Calculated properties

Calculations on an Au atom occupying a Ga lattice site (AuGa) in InGaZnO₄ in No. 10 (Ga and Zn ordered in rows, charge +1, spin 1/2, about Cs symmetry, nucleus: Ga with 5 O at 1.89 to 2.10 Å, 2.1 Å from the atom with the most spin) with DD-PBE0 on HSE06 geometries yield a ⁶⁹Ga quadrupole coupling constant of 19.6 MHz and a spin density integrated over the atom's Voronoi cell of -0.005 electrons. Calculations on the gas-phase reaction Ru(OAc)2 → Ru(OAc) + OAc with PBE0-D3(BJ) (remark: not checked against measurements) yield a BDE_298 of 439.2 kJ mol⁻¹ and a ΔrS(298 K, 1 bar) of 210 J/(mol K). Calculations on the reaction Si2H6(g) + H* → Si2H5* + H2(g) (exchange with a surface group; the molecule's Si atom gives one of its own H atoms to the leaving group, and takes the surface's) at a surface Ge atom next to Si on H-passivated Si(001)-(2×1) (surface supercell of 2.36 nm²) with transition-state theory on rev-vdW-DF2//r²SCAN+rVV10 (remark: not checked against measurements) yield a base-10 logarithm of the rate constant (s⁻¹) at 800 °C, with the adsorbed state as the initial state of 4.5. Calculations on initially bare NiAl(110), after adsorbing 4.3 S per nm² (0.92 nm² cell) with r²SCAN+rVV10 yield a mean Bader charge (added S bonded to 2 Al and 2 Ni) of -1.09 e, a mean S-Ni bond length (added S bonded to 2 Al and 2 Ni) of 2.245 Å and a mean S-Al bond length (added S bonded to 2 Al and 2 Ni) of 2.464 Å.